Computed values

cubic TmNi2Pb intermetallic (space group No. 225) | a learned potential, on a structure that the potential relaxed and DFT didn't | mean atomic volume of the structure optimised with a machine-learned potential and not with DFT 16.70 Å³/atom | MLIP formation energy (MLIP-relaxed structure, no DFT relaxation) -0.351 eV/atom | machine-learned force field energy above the hull of competing phases (MLFF-optimised geometry, not optimised by DFT) 57 meV atom⁻¹